Calculated properties

Q: What does r2SCAN+rVV10 with independent particles and HSE06's gap give for BaAg2SiS4 [I222] (gap: HSE06, wavelength: 589, thickness: 500)?
A: The difference in optical absorption threshold between polarizations is 0.18 eV, the optical absorption coefficient α at 589 nm is 0.00 per μm, the theoretical maximum solar cell efficiency for a film 500 nm thick is 3.2 % and the independent-particle electronic dielectric constant is 5.67.

Q: What does r2SCAN with independent particles and HSE06's gap give for Cs2Te2 [Pbam] (gap: HSE06, wavelength: 589, thickness: 500)?
A: The difference in optical absorption threshold between polarizations is 0.15 eV, the optical absorption coefficient α at 589 nm is 0.04 per μm, the theoretical maximum solar cell efficiency for a film 500 nm thick is 13.5 % and the independent-particle electronic dielectric constant is 5.09.

Q: What does r2SCAN with independent particles and r2SCANh's gap give for Ruddlesden–Popper Ba3Sn2O7 (gap: own, wavelength: 589, thickness: 500)?
A: The difference in optical absorption threshold between polarizations is 0.01 eV, the optical absorption coefficient α at 589 nm is 0.00 per μm, the theoretical maximum solar cell efficiency for a film 500 nm thick is 0.1 %, the independent-particle electronic dielectric constant is 3.88 and the Vd is 32.2.

Task: estimate the r2SCAN with independent particles and HSE06's gap result for perovskite CaMnO3 [Pnma].
Answer: difference in optical absorption threshold between polarizations 0.02 eV, independent-particle electronic dielectric constant 6.69, theoretical maximum solar cell efficiency for a film 30 nm thick 5.4 % and optical absorption coefficient α at 589 nm 0.00 per μm

Q: What does r2SCAN with independent particles and HSE06's gap give for beta-K2SO4-type Ba2SiO4 (gap: HSE06, wavelength: 589, thickness: 500)?
A: The difference in optical absorption threshold between polarizations is 0.24 eV, the optical absorption coefficient α at 589 nm is 0.00 per μm, the theoretical maximum solar cell efficiency for a film 500 nm thick is 0.0 %, the independent-particle electronic dielectric constant is 3.22 and the Vd is 53.7.

Q: What does r2SCAN with independent particles and HSE06's gap give for CdGa9Sb9Se [R3m]?
A: The difference in optical absorption threshold between polarizations is 0.08 eV, the independent-particle electronic dielectric constant is 12.50, the theoretical maximum solar cell efficiency for a film 500 nm thick is 21.6 % and the optical absorption coefficient α at 589 nm is 11.98 per μm.

Task: estimate the r2SCAN+U with independent particles and HSE06's gap result for Ba2NiUO6 [Fm-3m] (gap: HSE06, wavelength: 218, thickness: 500).
Answer: difference in optical absorption threshold between polarizations 0.00 eV, optical absorption coefficient α at 218 nm 48.06 per μm, theoretical maximum solar cell efficiency for a film 500 nm thick 0.0 %, independent-particle electronic dielectric constant 4.37 and Vd 28.6

Task: estimate the r2SCAN with independent particles and r2SCANh's gap result for CaC2-type BaO2 (gap: own, wavelength: 589, thickness: 500).
Answer: difference in optical absorption threshold between polarizations 0.08 eV, optical absorption coefficient α at 589 nm 0.00 per μm, theoretical maximum solar cell efficiency for a film 500 nm thick 0.0 %, independent-particle electronic dielectric constant 3.35 and Vd 46.0

Task: estimate the r2SCAN with independent particles and HSE06's gap result for AgCuAl2Te4 [I-4].
Answer: difference in optical absorption threshold between polarizations 0.12 eV, independent-particle electronic dielectric constant 7.55, theoretical maximum solar cell efficiency for a film 500 nm thick 17.2 % and optical absorption coefficient α at 589 nm 0.13 per μm

Q: What does r2SCAN+U with independent particles and r2SCAN+U's gap give for Gd3CuO6 [P-1]?
A: The difference in optical absorption threshold between polarizations is 0.11 eV, the independent-particle electronic dielectric constant is 6.18, the optical absorption coefficient α at 589 nm is 18.77 per μm and the theoretical maximum solar cell efficiency for a film 30 nm thick is 9.52 %.

Task: estimate the r2SCAN with independent particles and HSE06's gap result for As4Se3S3 [Pmc21].
Answer: difference in optical absorption threshold between polarizations 0.16 eV, independent-particle electronic dielectric constant 15.88, theoretical maximum solar cell efficiency for a film 500 nm thick 30.2 % and optical absorption coefficient α at 589 nm 18.64 per μm

Task: estimate the r2SCAN with independent particles and HSEsol's gap result for Cd3ZnTe4 [P-43m] (gap: own, wavelength: 589, thickness: 500).
Answer: difference in optical absorption threshold between polarizations 0.00 eV, optical absorption coefficient α at 589 nm 4.04 per μm, theoretical maximum solar cell efficiency for a film 500 nm thick 28.0 % and independent-particle electronic dielectric constant 7.37